First-principles data

1. Li4Sn3Se8 in R-3m, (11-23) surface: r2SCAN (remark: perhaps lowered by a distortion) surface energy 0.36 J/m2
2. Ag2PbSe3 (001) surface in No. 9: r2SCAN+rVV10 surface energy 0.39 J/m2
3. V3C (10-10) surface in No. 182: r2SCAN surface energy 2.98 J/m2
4. TiCuAl in Amm2, (111) surface: r2SCAN surface energy 1.97 J/m2
5. Be8Sn7GeAs12P4 (12-1) surface in No. 1: r2SCAN surface energy 0.91 J/m2
6. YNiSi2 (100) surface in No. 63, treated as non-magnetic: r2SCAN surface energy 1.66 J/m2
7. Ga4PbSb2Te (001) surface in No. 121: r2SCAN+rVV10 surface energy 0.66 J/m2
8. Li2AuSn (111) surface in No. 216: r2SCAN surface energy 0.61 J/m2